Calculated properties

## zero-bias junction of w-Al₀.₆₇Sc₀.₃₃N(0001) with Ti-terminated TiN(111) on both sides, 8 cation planes thick, ordered alloy with zigzag chains of the rarer cation, rock-salt TiN strained to fit the film, single domain, with Ga in place of all the outermost cations at its top interface, polarized toward the top interface, planes counted from the interface that the polarization points away from
r2SCAN+rVV10 results
remark: not checked against measurements; the electrode is strained by up to 5.6%; an interface reacted
cation–anion polar displacement along the film normal in cation plane 7: 0.50 Å
cation–anion polar displacement along the film normal in cation plane 8: -1.16 Å